1. NaSr2Zr4Zn12 [R3m]: r2SCAN+rVV10 magnetic moment per atom 0.00 μB per atom
2. SrSc2Hf4S12 [P-31m]: r2SCAN+rVV10 magnetic moment per atom 0.00 μB per atom
3. TaRu [P2/m]: DFT-r2SCAN magnetic moment per atom 0.00 μB per atom
4. Sr2InN [Cmcm]: DFT-r2SCAN magnetic moment per atom 0.00 μB per atom
5. TlAg3MgTiO6 [P-6c2]: DFT-HSE06 magnetic moment per atom 0.00 μB per atom
6. AgAlTeS [I212121]: r2SCAN+rVV10 magnetic moment per atom 0.00 μB per atom
7. ScNiGa2 [Cmcm]: DFT-r2SCAN magnetic moment per atom 0.00 μB per atom
8. LiTi4S8 [F-43m]: DFT-PBEsol magnetic moment per atom 0.00 μB per atom
9. Zn2Fe3RhO8 [Cm]: r2SCAN+U magnetic moment per atom 0.36 μB per atom
10. B2 RbH: r2SCAN+rVV10 magnetic moment per atom 0.00 μB per atom
11. Na2LuScO4 [C2/m]: r2SCAN+rVV10 magnetic moment per atom 0.00 μB per atom
12. CsMgBi [P4/nmm]: DFT-r2SCAN magnetic moment per atom 0.00 μB per atom
13. K2MgH4 [Pnma]: HSEsol magnetic moment per atom 0.00 μB per atom
14. Cu2GeTeS2 [Imm2]: DFT-HSE06 magnetic moment per atom 0.00 μB per atom
15. InGa7As8 [F-43m]: r2SCAN+rVV10 magnetic moment per atom 0.00 μB per atom
16. KB4O6 [R-3]: DFT-r2SCAN magnetic moment per atom 0.00 μB per atom
17. Sm12ScPd11AgSn11 [Amm2]: DFT-r2SCAN (remark: 4f moments left out) magnetic moment per atom 0.00 μB per atom
18. CaLaTaO4F2 [C2/c]: DFT-r2SCAN magnetic moment per atom 0.00 μB per atom
19. VSeS [F-43m]: DFT-r2SCAN magnetic moment per atom 0.00 μB per atom
20. Cu2SiO3 [P6/mmm]: DFT-HSE06 magnetic moment per atom 0.00 μB per atom
21. Na3Sr2SbO6 [Fddd]: DFT-r2SCAN magnetic moment per atom 0.00 μB per atom
22. CsLiSn2 [Fd-3m]: r2SCAN+rVV10 magnetic moment per atom 0.00 μB per atom
23. Rb4TiO4 [P-1]: r2SCANh magnetic moment per atom 0.00 μB per atom
24. Cu3Ge2Nb2O12 [P1]: r2SCAN+U magnetic moment per atom 0.00 μB per atom